DFT results

Compound & System & Functional & Remark & pre-reaction adsorption energy (negative = energetically favorable) [eV] & E_rxn (non-interacting reactants to non-interacting products) [eV] & net energy change for adsorption plus surface reaction, starting from separated reactants and excluding product desorption [eV] & Energy cost of releasing the product molecule from the surface into the gas phase [eV] \\
\hline
(101) face of α-cristobalite (SiO2) bearing 4.9 single silanols (≡Si–OH) per square nanometre & reaction O-H* + SiMe2Cl2 → O-SiMe2Cl* + HCl (first ligand exchange), simulation box cross-sectional area: 1.63 nm2 & HSE06-D3(BJ)//r2SCAN+rVV10 with a ωB97M-V cluster correction & not checked against measurements & -0.63 & -0.49 & -0.70 & 0.21 \\